Computed values

Calculations on N on O's site near the interface of amorphous SiO2 on amorphous InGaZnO4 (model 2) (3.5 Å into the amorphous InGaZnO4 from interface 2) with TASK (remark: one site in one model; one charge is only metastable; the glass itself may hold the carrier; includes a wider rearrangement of the stack; the same calculation in HSE06 missed its lab check) yield an E_t − E_v (+1/0), a-InGaZnO4 of -0.61 eV.